Ga3InPAs3 (space group #160), (11-20) surface plane, slab thickness = 4.0 Å
functional: DFT (r2SCAN)
IP: 5.53 eV

AlSc3N4 (space group #59), (001) surface plane, slab thickness = 12.3 Å
functional: vdW-DF-C09
IP: 3.01 eV